DFT results

* TaNbO$_5$ (Pmm2): GGA-PBE a-axis lattice constant 3.856 angstrom, unit-cell edge length b 13.06 angstrom, unit-cell parameter c 3.952 angstrom, mass density 5.903 g cm⁻³, mean nearest-neighbour distance 1.888 angstrom, minimum distance from Nb to its nearest neighbors 1.792 angstrom
* InGaSSe (P3m1), +1.2% biaxial strain in the (0001) plane: PBE+D3(BJ) a-axis lattice constant 3.857 angstrom, unit-cell parameter c 15.90 angstrom, mass density 4.792 g cm⁻³, mean nearest-neighbour distance 2.520 angstrom, minimum distance from In to its nearest neighbors 2.529 angstrom, longest In bond length in the first coordination shell 2.632 angstrom
* HfTiO$_4$ (I$\bar{4}$m2), under uniaxial strain of +2% in the [001] direction: GGA-PBEsol a-axis lattice constant 3.854 angstrom, unit-cell parameter c 10.23 angstrom, mass density 6.348 g cm⁻³, mean nearest-neighbour distance 1.981 angstrom, minimum distance from Hf to its nearest neighbors 2.010 angstrom, longest Hf bond length in the first coordination shell 2.151 angstrom; vs measured: unstrained HfTiO4 (Pbcn): density = 7.21 g/cm³
* Zr$_2$MoRh$_3$ (R$\bar{3}$m), +1.5% equibiaxial strain in (0001): GGA-PBE a-axis lattice constant 5.425 angstrom, unit-cell parameter c 12.26 angstrom, mass density 9.364 g cm⁻³, mean nearest-neighbour distance 2.704 angstrom, minimum distance from Zr to its nearest neighbors 2.964 angstrom, longest Zr bond length in the first coordination shell 3.272 angstrom